Calculated properties

Within r2SCAN, trigonal La2Mn3O9 [P-3m1] is found to have a largest atom-resolved magnetic moment of 2.38 μ_B, a saturation magnetic polarisation Js of 0.00 T and an energy by which FM order is favored over the best competing order of -107 meV per magnetic atom.
brucite-type manganese dihydroxide was studied in r2SCAN+rVV10, where its largest atom-resolved magnetic moment equals 4.25 μ_B, its saturation magnetic polarisation Js equals 0.00 T and its energy by which FM order is favored over the best competing order equals -8.5 meV per magnetic atom. As measured, it has an ordered moment of 4.9 μB (trigonal, for Mn, 4.2 K).
monoclinic Rb2V4O9 [C2] was studied in r2SCAN, where its largest atom-resolved magnetic moment equals 0.65 μ_B, its saturation magnetic polarisation Js equals 0.00 T and its energy by which FM order is favored over the best competing order equals -11 meV per magnetic atom.
Within r2SCAN+U, orthorhombic TlFeF3 [Cmmm] is found to have a largest atom-resolved magnetic moment of 3.49 μ_B, a saturation magnetic polarisation Js of 0.00 T and an energy by which FM order is favored over the best competing order of -35 meV per magnetic atom.
orthorhombic Ni2GeCl6 [Pnnm] was studied in r2SCAN+U+rVV10, where its largest atom-resolved magnetic moment equals 1.67 μ_B, its saturation magnetic polarisation Js equals 0.00 T and its energy by which FM order is favored over the best competing order equals -30 meV per magnetic atom.
tetragonal Mn2Ni4Al2H [P4mm] was studied in r2SCAN, where its largest atom-resolved magnetic moment equals 3.64 μ_B, its saturation magnetic polarisation Js equals 1.07 T, its absolute DOS spin polarization at EF equals 35 % and its energy by which FM order is favored over the best competing order equals 57.7 meV per magnetic atom.
Within r2SCAN+U, rhombohedral Cs2Ba2V3F12 [R-3m] (remark: the magnetic order is undecided) is found to have a largest atom-resolved magnetic moment of 2.21 μ_B, a saturation magnetic polarisation Js of 0.11 T and an energy by which FM order is favored over the best competing order of -97 meV per magnetic atom.
tetragonal Np2Ir2Si [I4/mmm] was studied in r2SCAN, where its largest atom-resolved magnetic moment equals 2.56 μ_B, its saturation magnetic polarisation Js equals 0.00 T, its absolute DOS spin polarization at EF equals 0.0 % and its energy by which FM order is favored over the best competing order equals -100 meV per magnetic atom.
cubic TlNiCl3 [Pm-3m] was studied in HSE06+D3, where its largest atom-resolved magnetic moment equals 1.65 μ_B, its saturation magnetic polarisation Js equals 0.00 T and its energy by which FM order is favored over the best competing order equals -145 meV per magnetic atom.
rhombohedral LiMoN2 [R3m] was studied in r2SCAN (remark: the magnetic order is undecided), where its largest atom-resolved magnetic moment equals 0.10 μ_B, its saturation magnetic polarisation Js equals 0.08 T, its absolute DOS spin polarization at EF equals 29 % and its energy by which FM order is favored over the best competing order equals 3 meV per magnetic atom.
monoclinic LaCm3O6 [C2/m] was studied in r2SCAN, where its largest atom-resolved magnetic moment equals 6.33 μ_B, its saturation magnetic polarisation Js equals 0.00 T and its energy by which FM order is favored over the best competing order equals -22 meV per magnetic atom.
monoclinic Mn2MoCl7 [C2] was studied in r2SCAN+rVV10, where its largest atom-resolved magnetic moment equals 4.41 μ_B, its saturation magnetic polarisation Js equals 0.35 T and its energy by which FM order is favored over the best competing order equals -31 meV per magnetic atom.